DFT results

| compound | symmetry | theory | result |
|---|---|---|---|
| cesium chromium tribromide | C2/c | r2SCAN+U | calculated Eg^dir 1.41 eV |
| BaCa3O4 | I4/mmm | HSE06 | calculated Eg^dir 3.94 eV; crystal density 4.20 g/cm³; decomposition energy (negative if stable) 132 meV/atom |